First-principles data

| Crystal | Space group | System | Functional | Result |
|---|---|---|---|---|
| FeSb | P63/mmc | (10-10) surface, 3.4 Å film | PBE | density of states within about 0.2 eV of the Fermi level 1.119 states/eV per atom; spin polarisation near the Fermi level -85.29 %; largest spin moment on one atom 2.403 μB |
| orthorhombic Ni$_2$GeSi | Pmn2$_1$ | - | PBEsol | density of states within about 0.2 eV of the Fermi level 0.277 states/eV per atom |